Computed values

We ran r2SCAN on hexagonal Ti2CdN (No. 194) and found that its density is 6.47 g/cm^3, its decomposition energy (negative if stable) is -16 meV/atom, its cohesive energy of the solid is 4.92 eV atom⁻¹ and its density of states at the Fermi level is 0.48 per eV per atom.

We ran G0W0 with the Bethe-Salpeter equation (from r2SCAN) on alpha-Al2O3 and found that its calculated Eg^opt (G0W0+BSE) is 9.22 eV, its lowest zero-momentum exciton energy EX (G0W0/BSE) is 9.22 eV and its calculated exciton binding energy included in the optical gap is 0.48 eV. In experiments on it, the band gap is 8.8 eV (α, direct).

When rhombohedral Bi2Te3 (temperature: 300) is calculated with Boltzmann equation in r2SCAN+rVV10, the r2SCAN direction-averaged lattice thermal conductivity κL at room temperature is 1.72 W/(m·K), the κ_lat along the lowest-conductivity axis (T = 300 K, BTE, r²SCAN) is 0.75 W/(m·K), the lattice thermal conductivity anisotropy ratio κ_max/κ_min at room temperature (BTE, r2SCAN) is 2.93, the average phonon linewidth-to-frequency ratio at room temperature from the Boltzmann transport equation with r2SCAN is 2.11 % and the wave-like tunneling fraction of the lattice thermal conductivity at room temperature from the Boltzmann transport equation with r2SCAN is 5.05 %. Measurements on Bi2Te3 (R-3m) find a thermal conductivity of 1.5 W/(m K) (300 K, lattice part).

When orthorhombic LiGaS2 (No. 33) is calculated with r2SCAN, the high-frequency dielectric constant ε∞ (r2SCAN) is 4.54.

When chalcopyrite BeGeAs2 is calculated with strained cells' stresses (r2SCAN+rVV10), the P-wave modulus M as provided to AMSET is 157 GPa.

When monoclinic MnVO4 (No. 15) is calculated with r2SCAN+U, the B0 is 75 GPa.

When tetragonal Cu2MgGeSe4 (No. 121) is calculated with r2SCAN+rVV10 with independent particles and HSE06's gap, at long wavelengths, the Δn(ω→0) in the IPA is 0.163 and the static refractive index in the independent-particle approximation is 2.85.

When Ni2In-type CaF2 (No. 194) is calculated with r2SCAN+rVV10, the total magnetic moment per atom is 0.00 μB/atom.

We ran HSE06 on triclinic As2OSe2 (No. 2) and found that its calculated minimum vertical gap between the valence and conduction bands is 1.62 eV.

When orthorhombic Li3AgGe (No. 63) is calculated with r2SCAN+rVV10, the ΔHf is -0.29 eV atom⁻¹.

We ran phonons alone in r2SCAN, at 300 K on tetragonal Ti4NbC4 (No. 87) and found that its electron mean free path λ at room temperature (r2SCAN, with any SOC correction) is 5.0 nm and its r2SCAN electron-phonon resistivity at room temperature, SOC-corrected where applicable is 32.12 uOhm cm.

We ran G₀W₀@r2SCAN on cubic Sc3Al5O12 (No. 230) and found that its calculated minimum direct band gap (G0W0+SOC) is 7.05 eV and its calculated G0W0+SOC direct–fundamental gap difference is 0.04 eV.

When the orthorhombic SrPdIn2 (170) surface (No. 63) is calculated with r2SCAN+rVV10, the vacuum work function is 3.17 eV.

When ZrSnF6 (Cmme) is calculated with r2SCAN+rVV10, without spin-orbit coupling, over all directions, the electron band mass is 2.42 mₑ.

We ran HSEsol on InGa2AlO6 (Pna21) and found that its total magnetic moment per atom is 0.00 μB/atom.

When rhombohedral Ag2Ta4O11 (No. 167) is calculated with Boltzmann equation in r2SCAN, the wave-like tunneling fraction of the lattice thermal conductivity at room temperature from the Boltzmann transport equation with r2SCAN is 49.05 %, the lattice thermal conductivity anisotropy ratio κ_max/κ_min at room temperature (BTE, r2SCAN) is 1.51, the κ_lat along the lowest-conductivity axis (T = 300 K, BTE, r²SCAN) is 1.32 W/(m·K), the average phonon linewidth-to-frequency ratio at room temperature from the Boltzmann transport equation with r2SCAN is 7.37 %, the mean κ_lat at room temperature obtained by solving the phonon Boltzmann equation with r2SCAN force constants is 1.54 W/(m·K) and the r2SCAN orientationally averaged lattice thermal conductivity κ_lat for 20 nm grains at room temperature is 1.35 W/(m·K).

When tetragonal BaHfN2 (No. 129) is calculated with strained cells' levels (r2SCAN, without spin-orbit coupling), the conduction-band deformation potential is 3.0 eV.

When the monoclinic Mn5O8 (001) surface (No. 12) is calculated with r2SCAN (remark: perhaps lowered by a distortion), the surface energy is 1.13 J m⁻².

We ran r2SCAN+U on orthorhombic BaTm2NiO5 (No. 71) and found that its shear modulus is 82 GPa and its Young's modulus is 210 GPa.

When cubic Hf4N (No. 221) is calculated with r2SCAN, the B0 is 153 GPa.

We ran Boltzmann equation in r2SCAN, with Al's mass set to 72.6 on Al6Ge5 (R-3c) (temperature: 300, mass of: Al, mass: 72.6) and found that its relative coherence contribution to the lattice thermal conductivity at room temperature (BTE, r2SCAN, one element's mass changed) is 6.00 %, its r2SCAN BTE 4ph share of heat-carrying phonon scattering at room temperature with mass substitution on one element is 10.0 %, its mean free path above which phonons carry half of the heat at room temperature (Boltzmann transport equation, r²SCAN, altered mass for one element) is 143.3 nm, its r2SCAN phonon thermal conductivity in the a direction at room temperature from Boltzmann transport theory with one element's mass artificially altered is 4.06 W/(m·K), its κl,b (300 K, BTE, r2SCAN, mass substitution on one element) is 4.06 W/(m·K) and its c-axis lattice thermal conductivity at room temperature from the Boltzmann transport equation in r2SCAN with the atomic mass of one element altered is 4.51 W/(m·K).

When MgIn2GeN4 (I-42m) is calculated with Boltzmann equation in r2SCAN, the wave-like tunneling fraction of the lattice thermal conductivity at room temperature from the Boltzmann transport equation with r2SCAN is 0.14 %, the lattice thermal conductivity anisotropy ratio κ_max/κ_min at room temperature (BTE, r2SCAN) is 1.08, the κ_lat along the lowest-conductivity axis (T = 300 K, BTE, r²SCAN) is 59.05 W/(m·K), the average phonon linewidth-to-frequency ratio at room temperature from the Boltzmann transport equation with r2SCAN is 0.39 %, the mean κ_lat at room temperature obtained by solving the phonon Boltzmann equation with r2SCAN force constants is 62.31 W/(m·K) and the r2SCAN orientationally averaged lattice thermal conductivity κ_lat for 20 nm grains at room temperature is 7.64 W/(m·K).

When orthorhombic Dy2CuS (No. 63) is calculated with r2SCAN, the B0 is 88 GPa.

We ran HSE06, on the structure from r2SCAN on orthorhombic Sr2Mn2O5 (No. 55) and found that its electronic part of the relative permittivity (εel) is 4.89.

When tetragonal Ag3InGa2Se6 (No. 82) is calculated with r2SCAN+rVV10, the ΔHf is -0.51 eV atom⁻¹.

We ran HSE06+D3 on rhombohedral AgCN (No. 160) and found that its atomic volume is 17.8 Å3/atom.

We ran r2SCAN on orthorhombic YInTe3 (No. 40) and found that its atomic volume is 39.9 Å3/atom.

When tetragonal Be2PbGeAs4 (No. 82) is calculated with r2SCAN, the atomic volume is 21.5 Å3/atom.

We ran HSE06 on tetragonal AgCu2SbS4 (No. 82) and found that its calculated Eg is 0.48 eV.

When tetragonal Zr4CuGe (No. 124) is calculated with phonons alone in r2SCAN, at 300 K, the r2SCAN electron mean free path at room temperature is 1.8 nm.

When L12 TiZn3 is calculated with r2SCAN, the maximum on-site magnetic moment is 0.71 μ_B, the magnetization is 0.00 T, the absolute spin polarisation at the Fermi level is 0.00 % and the energetic preference for ferromagnetism over the lowest-lying alternative ordering is -27 meV per magnetic atom.

When 1T-PdSe2 is calculated with Boltzmann equation in r2SCAN+rVV10, the wave-like tunneling fraction of the lattice thermal conductivity at room temperature from the Boltzmann transport equation with r2SCAN is 0.34 % and the average phonon linewidth-to-frequency ratio at room temperature from the Boltzmann transport equation with r2SCAN is 0.53 %.